Crystal; Symmetry; System; Theory; Remark; Result
InAu₇O₄; #12; +2% biaxial strain in the (100) plane; TPSS; doubtful; mean electron effective mass 0.37 m_e
Ba₂ZrSnO₆; #225; -; SevenNet-l3i5 (machine-learned potential); -; lowest optical phonon at the zone centre (negative if imaginary) 60.33 cm⁻¹
Ta2Nb3N5; C2/m; at 8 GPa; DFT (PBEsol); -; volume 10.3 Å³/atom
ordered PdNiGe₀.₅Si₁.₅; #6; +3% biaxial strain in the (001) plane; optB86b-vdW; -; density of states within about 0.2 eV of the Fermi level 0.263 states/eV per atom
Fe₃Co₂Pd₅; #12; +1.6% biaxial strain in the (100) plane; DFT (PBE); -; net magnetic moment 1.46 μB/atom
AgLiCl₂; #166; +0.5% uniaxial strain along [0001]; DFT (PBEsol); without LO-TO splitting; highest zone-center phonon frequency 280 cm-1
ordered Cd₀.₅Hg₀.₂₅Zn₀.₂₅S; #156; -; SevenNet-0 (machine-learned potential); -; volume 24.9 Å³/atom
SnSi₃CGe₃; #160; -; GFN1-xTB (tight binding); -; volume 20.3 Å³/atom